Simulation summary

* CuAu-type BiNa(101) slab, 16.9 Å slab: DFT-PBE work function 3.51 eV
* Ga2NbSc(110) slab (P4/mmm, #123), 8.2 Å slab: PW91 (remark: doubtful: it includes the strain energy of another functional's geometry) surface energy 1.12 J/m²
* ordered Sn0.5Ge0.5S (Cm, #8): SevenNet-l3i5 (machine-learned potential) (remark: doubtful: it relaxed to a cell whose proportions differ from the given one's by over 8%) volume 24.1 Å³ per atom
* ordered W0.5Mo0.5O3 (Pmc21, #26), two-dimensional crystal, thickness 1 layer: LAK hole mass (harmonic mean over directions) 1.175 m_e
* Pt3Pd3SiGe2 (Pm, #6): PET-OMat-S (machine-learned potential) volume 15.4 Å³ per atom
* Pt2Ni4Si3 (Amm2, #38): DFT-PBE calculated band gap 0.00 eV
* Al3B5N8 (Cm), neutral B vacancy (site 4 of 5), 32-atom cell: DFT-r2SCAN (remark: doubtful: the moment doesn't fit the electron count, so bands are partly filled on this k-mesh) net spin moment of the cell 2.078 μB, largest spin moment on one atom 0.516 μB
* MnCa6N5 (P63/mcm, #193): DFT-HSE06 calculated widest gap near the Fermi level 2.179 eV, calculated gap between filled and empty levels 2.179 eV, largest spin moment on one atom 2.023 μB
* FeMnCl4 (C2/m, #12), two-dimensional crystal, 2 ML: DFT (LDA) work function 5.56 eV
* Cu (Fm-3m), (110) surface, 5.1 Å film: DFT-PBEsol surface energy 1.90 J/m² [experimental value: Cu (Fm-3m): mean surface energy = 1.725 J/m² (crystal-vapor)]
* FeMn (Pm-3m): DFT-PBEsol (remark: doubtful: the cells may differ in a second way, such as a distortion that only some of them made, so their differences needn't come from the stated change) density of states within about 0.2 eV of the Fermi level 1.095 states/eV per atom
* Al4Cd(10-11) slab (R-3m, #166), 5.0 Å slab: DFT-PBEsol calculated band gap 0.00 eV
* ordered Sn0.25Ge0.125Si0.625 (R3m, #160): GFN1-xTB (tight binding) shear modulus (Hill average) 29.69 GPa, Young's modulus (Hill average) 77.90 GPa, elastic constant C11 108.0 GPa, elastic constant C12 46.17 GPa, elastic constant C13 45.06 GPa, elastic constant C33 135.4 GPa
* ordered Sc0.6In0.4N(010) slab (Immm, #71), 6.8 Å slab: DFT-PBEsol ionization potential 4.03 eV
* Ga2AlBAs4 (P3m1): PET-MAD-S 1.6 (machine-learned potential) volume 20.5 Å³ per atom
* L10 NiZn (P4/mmm), (110) surface, 5.8 Å film: DFT-PBEsol (remark: doubtful: it includes the strain energy of another functional's geometry) surface energy 1.89 J/m²